First-principles data

At the DD-PBE0 on HSE06 geometries level, a missing oxygen atom (v_O) in rutile TiO2 (charge +1, spin 1/2, about Cs symmetry, nucleus: Ti with 6 O at 1.99 to 2.05 Å, with the most spin) (remark: hardly checked against measurements for such a metal; the defect's images may have set the spin's place; much of the isotropic part may be the PAW potential's error; its structure isn't quite that of the measured centre; the orbital term is left out, and may be large) shows an isotropic part of the ⁴⁷Ti hyperfine tensor of 22.4 MHz.